When an ordered monolayer of the carboxylic acid C7H6O2 (R-COOH → RCOO* + ½ H2, R = phenyl) on clean (001) surface of tetragonal, β-Mo$_{2}$N-structured W$_{2}$N (3.64 molecules per nm², 2 per cell) is calculated with optB88-vdW on rev-vdW-DF2 geometries (remark: this kind of calculation missed its lab check; such changes were mostly too negative; noisy by about 0.05 eV; a carboxylate has bent over, and binds through its carbon too; a ring has leant over, and binds through its carbons), the work function change upon coating is -1.06 eV.

We ran r2SCAN+rVV10//rev-vdW-DF2 on the reaction Ni(Me-amd)2* → Ni(Me-amd)* + Me-amd* on Al/Ni-terminated NiAl(110) precovered with 21.9 Ni per nm² (1.64 nm² cell, Me-amd: N,N'-dimethylacetamidinate) (remark: the same calculation in rev-vdW-DF2 missed its lab check on clean surfaces' barriers; may include the slab's own magnetism; DFT didn't follow the whole path) and found that its apparent activation energy relative to the gas-phase reactant is -4.78 eV.

We ran r2SCAN ΔSCF on r2SCAN+rVV10 geometries on a surface Zn atom (bonded to 3 O, and to O of the adsorbate; 1.4 Å below the adsorbate-free surface's top heavy atom) beside the adsorbed product of the step OH* + MeOH → OMe* + H2O on hydroxylated wz-ZnO(0001) (5.6 μ-OH nm⁻²) (coverage 0.92 per nm²) (remark: the slab has an unscreened polarization field; the product may have lower forms) and found that its Zn 2p3/2 XPS shift due to final-state effects, measured from the substrate's own peak is 0.09 eV.

When a Ge substitutional on Y neighboring a N substitutional on O in C-type yttrium sesquioxide (charge +3, C1 symmetry) is calculated with DFT-r2SCAN, the bond length r(N–O) in the defect centre is 1.366 Å and the net spin magnetic moment is 1 μ_B.